DFT results

formula & symmetry & case & functional & remark & result \\
\hline
MnP & Pnma & (100) surface, 5.1 Å film & PBE & doubtful: it includes the strain energy of another functional's geometry & surface formation energy 2.32 J/m2 \\
NiFe & P4mm & Al substituting for Fe (site 1 of 4), 6.25% Al & PBE & - & mean density of states in a window of roughly ±0.4 eV centred on E_F 0.894 states/eV per atom; spin polarization near the Fermi level -43.22 %; net spin magnetic moment per cell 47.78 μB; largest local spin magnetic moment μ_spin 2.657 μB \\